Computed values

Q: What does PET-OMat-S (machine-learned potential) give for cubic LaZn (Pm-3m) (on the lattice of YZn)?
A: The bulk modulus K is 80 GPa.